Simulation summary

compound; space group; system; method; remark; result
CsBH₄; F4̄3m, cubic; (110) surface plane, d_slab = 12.8 Å; HSE; -; "distance between the film's outermost nuclei 12.19 Å; shortest distance between two atoms 1.225 Å"
ordered W₀.₇₅Mo₀.₂₅; P4/nmm, tetragonal; (100) surface plane, d_slab = 7.9 Å; r²SCAN; doubtful: the cells may differ in a second way, such as a distortion that only some of them made, so their differences needn't come from the stated change; "distance between the film's outermost nuclei 6.119 Å; shortest distance between two atoms 2.566 Å"
LaHS₂; P2₁/m, monoclinic; (100) surface plane, d_slab = 15.6 Å; GGA-PBEsol; -; "distance between the film's outermost nuclei 14.69 Å; shortest distance between two atoms 1.355 Å"
LiC₂HO₂; P1̄, triclinic; (110) surface plane, d_slab = 8.9 Å; HSE; -; "distance between the film's outermost nuclei 7.436 Å; shortest distance between two atoms 1.083 Å"
YHOS; P2₁/m, monoclinic; (010) surface plane, d_slab = 7.7 Å; HSE; -; "distance between the film's outermost nuclei 7.522 Å; shortest distance between two atoms 0.958 Å"
MgH₂OCl₂; Pnma, orthorhombic; (100) surface plane, d_slab = 13.2 Å; HSE; -; "distance between the film's outermost nuclei 13.29 Å; shortest distance between two atoms 0.959 Å"
Rb₂NiH₄; I4/mmm, tetragonal; (100) surface plane, d_slab = 11.7 Å; HSE; -; "distance between the film's outermost nuclei 10.76 Å; shortest distance between two atoms 1.517 Å"
Cs₂ThH₂S₄; P1̄, triclinic; (110) surface plane, d_slab = 9.8 Å; HSE; -; "distance between the film's outermost nuclei 9.759 Å; shortest distance between two atoms 1.345 Å"
Mg₂Zn₃Ga₄; Fmmm, orthorhombic; (110) surface plane, d_slab = 4.4 Å; r²SCAN; doubtful: the cells may differ in a second way, such as a distortion that only some of them made, so their differences needn't come from the stated change; distance between the film's outermost nuclei 3.128 Å
Cs₂CdAsH; P2₁/m, monoclinic; (010) surface plane, d_slab = 4.5 Å; HSE; -; "distance between the film's outermost nuclei 6.323 Å; shortest distance between two atoms 1.738 Å"
Rb₃RhH₆; Fm3̄m, cubic; (110) surface plane, d_slab = 9.1 Å; HSE; -; "distance between the film's outermost nuclei 8.367 Å; shortest distance between two atoms 1.640 Å"
Pb2Sn2S3Te; P-1; (100) surface, 20.7 Å film; r²SCAN; -; "distance between the film's outermost nuclei 20.56 Å; shortest distance between two atoms 2.660 Å"
Rb₂LiIrH₆; P3̄m1, trigonal; (112̄0) surface plane, d_slab = 8.9 Å; HSE; -; "distance between the film's outermost nuclei 8.210 Å; shortest distance between two atoms 1.660 Å"
BaAg₂AlSe₄; I222, orthorhombic; (100) surface plane, d_slab = 10.4 Å; r²SCAN; doubtful: a label or description may not fit the structure that was computed; distance between the film's outermost nuclei 9.862 Å
TiPd₇Cu₄; P3̄m1, trigonal; (101̄0) surface plane, d_slab = 11.1 Å; r²SCAN; doubtful: the cell's symmetry or starting geometry may have kept it from a lower structure; distance between the film's outermost nuclei 9.890 Å
CaZnPH; P63mc; (11-20) surface, 7.9 Å film; HSE; -; "distance between the film's outermost nuclei 6.180 Å; shortest distance between two atoms 1.655 Å"